Computed values

[r2SCAN] SiC in F-43m, in tension along [110], other stresses relaxed (remark: not checked against measurements): engineering strain corresponding to the ideal tensile strength = 30 %
[PBEsol] SiO2 in P3121, α-quartz structure, in tension along [2-1-10], other stresses relaxed (remark: not checked against measurements; in r2SCAN an instability sets in before the peak; the crystal gives way abruptly): engineering strain corresponding to the ideal tensile strength = 35.6 %
[PBEsol] W in Im-3m, in tension along [111], other stresses relaxed (remark: not checked against measurements): engineering strain corresponding to the ideal tensile strength = 25 %
[r2SCAN] CdTe in F-43m, in tension along [111], other stresses relaxed (remark: not checked against measurements): engineering strain corresponding to the ideal tensile strength = 15.7 %
[r2SCAN] Si in Fd-3m, in tension along [210], other stresses relaxed (remark: not checked against measurements): engineering strain corresponding to the ideal tensile strength = 22.5 %
[r2SCAN] TiN in Fm-3m, in tension along [110], other stresses relaxed (remark: not checked against measurements; in r2SCAN an instability sets in before the peak): engineering strain corresponding to the ideal tensile strength = 35 %
[r2SCAN] Cu in Fm-3m, in tension along [210], other stresses relaxed (remark: not checked against measurements): engineering strain corresponding to the ideal tensile strength = 7.5 %
[PBEsol] Ga2O3 in C2/m, β-gallia-type structure, axes b < c < a, β = 104°, in tension along [100], other stresses relaxed (remark: not checked against measurements): engineering strain corresponding to the ideal tensile strength = 10.4 %
[RPBE] InP in F-43m, in tension along [111], other stresses relaxed (remark: not checked against measurements): engineering strain corresponding to the ideal tensile strength = 15 %
[RPBE] Si3N4 in P63/m, β-Si3N4-type structure, in tension along [0001], other stresses relaxed (remark: not checked against measurements): engineering strain corresponding to the ideal tensile strength = 22.5 %
[r2SCAN] Al in Fm-3m, in tension along [111], other stresses relaxed (remark: not checked against measurements; in r2SCAN an instability sets in before the peak): engineering strain corresponding to the ideal tensile strength = 22.5 %
[r2SCAN] Ta in Im-3m, in tension along [221], other stresses relaxed (remark: not checked against measurements; in r2SCAN an instability sets in before the peak): engineering strain corresponding to the ideal tensile strength = 30 %
[RPBE] Rh in Fm-3m, in tension along [111], other stresses relaxed (remark: not checked against measurements; in r2SCAN an instability sets in before the peak): engineering strain corresponding to the ideal tensile strength = 20 %
[PBEsol] Ge in Fd-3m, in tension along [221], other stresses relaxed (remark: not checked against measurements): engineering strain corresponding to the ideal tensile strength = 17.5 %
[PBEsol] TiSrO3 in Pm-3m, cubic perovskite structure, in tension along [111], other stresses relaxed (remark: not checked against measurements; in r2SCAN the structure is unstable, or nearly so, even before it's strained; another distortion may set in much earlier; earlier instabilities weren't tested): engineering strain corresponding to the ideal tensile strength = 45 %
[r2SCAN] BAs in F-43m, in tension along [110], other stresses relaxed (remark: not checked against measurements): engineering strain corresponding to the ideal tensile strength = 25 %
[r2SCAN] TaLiO3 in R3c, LiNbO3-type structure, in tension along [2-1-13], other stresses relaxed (remark: not checked against measurements): engineering strain corresponding to the ideal tensile strength = 8.8 %
[PBEsol] GaP in F-43m, in tension along [111], other stresses relaxed (remark: not checked against measurements): engineering strain corresponding to the ideal tensile strength = 16 %
[PBEsol] Mo in Im-3m, in tension along [111], other stresses relaxed (remark: not checked against measurements; in r2SCAN an instability sets in before the peak): engineering strain corresponding to the ideal tensile strength = 22.5 %
[RPBE] AlNi in Pm-3m, in tension along [110], other stresses relaxed (remark: not checked against measurements; in r2SCAN an instability sets in before the peak): engineering strain corresponding to the ideal tensile strength = 20 %
[r2SCAN] GaAs in F-43m, in tension along [210], other stresses relaxed (remark: not checked against measurements): engineering strain corresponding to the ideal tensile strength = 25 %
[RPBE] RuSi in Pm-3m, in tension along [111], other stresses relaxed (remark: not checked against measurements; in r2SCAN an instability sets in before the peak): engineering strain corresponding to the ideal tensile strength = 27.5 %
[r2SCAN] Al3Ta in I4/mmm, D022 structure, in tension along [110], other stresses relaxed (remark: not checked against measurements): engineering strain corresponding to the ideal tensile strength = 17.5 %
[PBEsol] Au in Fm-3m, in tension along [111], other stresses relaxed (remark: not checked against measurements; in r2SCAN an instability sets in before the peak): engineering strain corresponding to the ideal tensile strength = 17.5 %
[PBEsol] Al3Pd2 in P-3m1, D513 structure, in tension along [0001], other stresses relaxed (remark: not checked against measurements): engineering strain corresponding to the ideal tensile strength = 17.5 %
[RPBE] Ir in Fm-3m, in tension along [111], other stresses relaxed (remark: not checked against measurements; in r2SCAN an instability sets in before the peak): engineering strain corresponding to the ideal tensile strength = 17.5 %
[r2SCAN] GaN in P63mc, wurtzite structure, in tension along [10-10], other stresses relaxed (remark: not checked against measurements): engineering strain corresponding to the ideal tensile strength = 17.5 %
[r2SCAN] C in Fd-3m, in tension along [221], other stresses relaxed (remark: not checked against measurements): engineering strain corresponding to the ideal tensile strength = 13.8 %
[RPBE] AuAl2 in Fm-3m, fluorite-type structure, in tension along [111], other stresses relaxed (remark: not checked against measurements): engineering strain corresponding to the ideal tensile strength = 22.5 %
[r2SCAN] InSb in F-43m, in tension along [100], other stresses relaxed (remark: not checked against measurements): engineering strain corresponding to the ideal tensile strength = 30 %
[r2SCAN] NbLiO3 in R3c, LiNbO3-type structure, in tension along [10-10], other stresses relaxed (remark: not checked against measurements; the functionals may not fail in the same way): engineering strain corresponding to the ideal tensile strength = 8.8 %
[optB88-vdW] WSe2 in P63/mmc, 2H polytype, in tension along [0001], other stresses relaxed (remark: not checked against measurements): engineering strain corresponding to the ideal tensile strength = 10 %